Simulation summary

| compound | system | theory | remark | shift in adsorption energy vs. the clean surface (positive if weaker) [eV] |
|---|---|---|---|---|
| Al(CH3)2Cl adsorbed on Al-terminated θ-CuAl2(001) precovered with 2.2 acac per nm² | 1.83 nm² cell, acac: acetylacetonate | rev-vdW-DF2 | this method missed its lab check on clean surfaces; the surface itself rearranges; the layer has a lower arrangement that the search missed; the clean surface's cell may differ in width; it binds differently on the clean surface | -0.18 |
| N2H4 adsorbed on (0001)-oriented ruthenium after prior adsorption of 1.3 C₅H₅ groups per nm² | slab area 1.59 × 10⁻¹⁴ cm² per cell | rev-vdW-DF2 | this method missed its lab check on clean surfaces; the clean surface's cell may differ in width | 0.29 |
| atomic H adsorbed on Si-terminated CoSi2(111) precovered with 4.0 (Cp) per nm² | slab area 1.49 × 10⁻¹⁴ cm² per cell | r2SCAN+rVV10//rev-vdW-DF2 | the same calculation in rev-vdW-DF2 missed its lab check on clean surfaces; the clean surface's cell may differ in width | -0.07 |
| atomic H adsorbed on Ni/Si-terminated NiSi(111) precovered with 1.9 acac per nm² | 1.54 nm² cell, acac: acetylacetonate | r2SCAN+rVV10//rev-vdW-DF2 | the same calculation in rev-vdW-DF2 missed its lab check on clean surfaces; the clean surface's cell may differ in width | 0.04 |
| O2 adsorbed on Rh(111) precovered with 6.0 O per nm² | 1.01 nm² cell | RPBE//rev-vdW-DF2 | the same calculation in rev-vdW-DF2 missed its lab check on clean surfaces; an adsorbed state may be short-lived | 0.47 |
| HCO on Mo(110) precovered with 1.7 ethylbenzene molecules per nm² | 1.75 nm² cell, PhEt: ethylbenzene | optB88-vdW//rev-vdW-DF2 | the same calculation in rev-vdW-DF2 missed its lab check on clean surfaces; the search may have missed a lower arrangement of the layer; the clean surface's cell may differ in width | -0.03 |
| SiCl adsorbed on Si-terminated tetragonal MoSi2(112) precovered with 4.8 Si per nm² | 1.24 nm² cell | optB88-vdW//rev-vdW-DF2 | the same calculation in rev-vdW-DF2 missed its lab check on clean surfaces; the surface itself rearranges | -0.49 |
| Al(CH3CH(CH2)CH3)3 adsorbed on Al/Ni-terminated NiAl(110) precovered with 12.2 Al per nm² | slab area 1.64 × 10⁻¹⁴ cm² per cell | optB88-vdW//rev-vdW-DF2 | the same calculation in rev-vdW-DF2 missed its lab check on clean surfaces; an adsorbed state may be short-lived | 0.08 |
| SiH3N(CH3)2 adsorbed on Si-terminated IrSi(011) (axes b < a < c) precovered with 3.8 PF3 per nm² | slab area 1.57 × 10⁻¹⁴ cm² per cell | RPBE//rev-vdW-DF2 | the same calculation in rev-vdW-DF2 missed its lab check on clean surfaces; a pose with a barely broken bond is lower; an adsorbed state may be short-lived; it may split as it lands | 1.36 |
| Ni(dmap)2 adsorbed on Ni-terminated δ-Ni2Si(100) (axes b < a < c) precovered with 5.1 I per nm² | 1.57 nm² cell, dmap: 1-dimethylamino-2-propoxide | optB88-vdW//rev-vdW-DF2 | the same calculation in rev-vdW-DF2 missed its lab check on clean surfaces; it binds differently on the clean surface | 1.38 |
| Ir(acac)3 adsorbed on Ir(111) precovered with 3.7 NH per nm² | 1.61 nm² cell, acac: acetylacetonate | r2SCAN+rVV10//rev-vdW-DF2 | the same calculation in rev-vdW-DF2 missed its lab check on clean surfaces; the search may have missed a lower arrangement of the layer; it binds differently on the clean surface | 1.59 |
| RuH2(PF3)2 adsorbed on Al-terminated RuAl(100) precovered with 7.4 Al per nm² | 1.07 nm² cell | RPBE//rev-vdW-DF2 | the same calculation in rev-vdW-DF2 missed its lab check on clean surfaces; an adsorbed state may be short-lived | 0.58 |
| adsorbed TaBr5 on Al-terminated Al3Ta(110) carrying 7.2 pre-adsorbed Br per nm² | slab area 1.4 × 10⁻¹⁴ cm² per cell | r2SCAN+rVV10//rev-vdW-DF2 | the same calculation in rev-vdW-DF2 missed its lab check on clean surfaces; the surface itself rearranges; may include a further rebuilding of the surface; it binds differently on the clean surface | 2.12 |
| SiH4* on Co/Si-terminated CoSi(100) precovered with 8.5 Cl*/nm² | slab area 1.17 × 10⁻¹⁴ cm² per cell | RPBE//rev-vdW-DF2 | the same calculation in rev-vdW-DF2 missed its lab check on clean surfaces; the surface itself rearranges; it may split as it lands; it binds differently on the clean surface | 0.62 |
| H_ads on C54-TiSi2(111) with Si termination and a preadsorbed Si areal density of 15.4 nm⁻² | slab area 1.82 × 10⁻¹⁴ cm² per cell | r2SCAN+rVV10//rev-vdW-DF2 | the same calculation in rev-vdW-DF2 missed its lab check on clean surfaces; the surface itself rearranges; the layer rearranges into a lower form than its reference; the layer is metastable; the clean surface's cell may differ in width | -0.21 |
| monatomic carbon adsorbed on the (111) facet of Al3Sc terminated by both Al and Sc after uptake of 14.6 nitrogen adatoms per square nanometer | slab area 1.16 × 10⁻¹⁴ cm² per cell | optB88-vdW//rev-vdW-DF2 | the same calculation in rev-vdW-DF2 missed its lab check on clean surfaces; the surface itself rearranges; the layer rearranges into a higher form than its reference, and a lower one may exist; an adsorbed atom has sunk below the surface; the layer has a lower arrangement that the search missed; may include a further rebuilding of the surface | -0.75 |